| compound | symmetry | case | functional | remark | result | experiment |
|---|---|---|---|---|---|---|
| ordered In0.8Ga0.2P | I-4 | - | HISS | - | cell volume per atom 24.1 Å³/atom | - |
| Sc2MnNi3 | Cmmm | -0.8% uniaxial strain along [001] | PBEsol+DMFT | - | largest lasting magnetic moment of any d shell in the paramagnetic regime 3.427 μ_B; largest instantaneous d-shell magnetic moment 3.594 μ_B | - |
| PdIn | Pm-3m | - | mTASK | - | density of electronic states g(E) within roughly 0.2 eV on either side of the Fermi level 0.295 states/eV per atom; Fermi-surface average of vF 11.81 10⁵ m/s | - |
| InTlH6 | Fm-3m | - | DFT (r2SCAN) | - | Debye temperature from elastic wave velocities 296.2 K | - |
| Ta2Te3 | C2/m | +1% (001) biaxial strain | r2SCAN+D3(BJ) | - | density of electronic states g(E) within roughly 0.2 eV on either side of the Fermi level 0.314 states/eV per atom; total energy per atom referenced to zero strain 1.700 meV atom⁻¹; mean biaxial stress (tension positive) 1.074 GPa | - |
| TiCo2NiSi5 | P3m1 | +0.8% axial strain in the [11-20] direction | DFT (r2SCAN) | - | R at 589 nm 40.85 %; real part of the complex refractive index at 589 nm 3.701; extinction coefficient at 589 nm 1.711; real part of the complex refractive index at 193 nm 1.913; extinction coefficient at 193 nm 2.795 | - |
| In4Ga2Se5S | P3m1 | -1.2% uniaxial strain along [1-100] | r2SCAN+D3(BJ) | - | computed direct band gap 0.957 eV | - |
| CrRuP | Pnma | - | DFT (r2SCAN) | - | magnetization M 0.00 μB/atom | - |
| BiCrCl6 | C2 | spins parallel | r2SCAN+rVV10 | - | magnetization M 0.38 μB/atom | - |
| LiScNiSi | F-43m | - | DFT (LDA) | - | hole conductivity effective mass (directional harmonic mean) 0.441 m0; GH 87.97 GPa; Hill Young's modulus EH 215.2 GPa; C11 222.5 GPa; C12 83.28 GPa | - |
| Te | P41 | - | rev-vdW-DF2 | - | lattice parameter along the a axis 4.289 Å; c-axis length 7.263 Å; volumetric mass density 6.343 g cm⁻³; mean nearest-neighbour distance 2.860 Å; smallest separation between any tellurium atom and another atom 2.860 Å | Te (hexagonal chains, P3121): density 6.25 g/cm³ (298 K) |
| ZnIn2S4 | - | sheet | DFT (r2SCAN) | doubtful | EA 6.53 eV | - |
| CoNi7B4 | Cmm2 | - | hybrid DFT (HSE06) | doubtful | cell volume per atom 8.6 Å³/atom | - |
| Sc2CI2 | P-3m1 | - | M06-SX | - | computed band gap Eg 0.89 eV | - |
| MoAl8 | I4/mmm | - | hybrid DFT (HSE06) | - | lowest Γ-point phonon frequency excluding acoustic modes (imaginary reported as negative) 97.95 cm-1 | - |
| ordered Hf0.75Zr0.25O2 | Cmmm | - | evGW0@r2SCAN | - | computed direct band gap 5.225 eV | - |
| Sc3GaO | C2/c | - | BEEF-vdW | - | computed band gap Eg 0.00 eV | - |
| Mg7CuO8 | R-3m | at 5 GPa | DFT (PBEsol) | - | cell volume per atom 9.1 Å³/atom | - |
| Nb2PtNi | P21/m | - | DFT (PBEsol) | - | cell volume per atom 14.9 Å³/atom | - |
| Ta2Co | I4/mcm | +3% axial strain in the [110] direction | DFT (r2SCAN) | - | total energy per atom referenced to zero strain 7.445 meV atom⁻¹; σ (uniaxial, tension positive) 5.060 GPa | - |
| YNi2In | P63/mmc | - | MACE-MPA-0 (machine-learned potential) | - | lowest Γ-point phonon frequency excluding acoustic modes (imaginary reported as negative) 68.09 cm-1 | - |
| Mg2NiSe4 | Imma | - | PET-OMAD-S (machine-learned potential) | - | GH 11.10 GPa; Hill Young's modulus EH 31.28 GPa; VRH Poisson's ratio 0.409; longitudinal wave speed cL in a polycrystal 3.953 km s⁻¹; transverse sound velocity vt of the polycrystalline aggregate 1.549 km s⁻¹; Debye temperature from elastic wave velocities 187.4 K | - |
| C6H6N2OSe2 | P21 | - | r2SCAN+D3(BJ) | doubtful | hole conductivity effective mass (directional harmonic mean) 2.499 m0 | - |
| K2Sb2SSe3 | P1 | under 2 GPa | SevenNet-l3i5 (machine-learned potential) | - | cell volume per atom 30.0 Å³/atom | - |